crystal, symmetry, functional, reflectance (450 nm) [%], reflectance (550 nm) [%], reflectance (633 nm) [%], reflectance (650 nm) [%]
CoNi3Si8, Pm-3m, r2SCAN, 48, 40, 35, 35
BiAlS, C2/m, r²SCAN+rVV10, 32, 48, 48, 48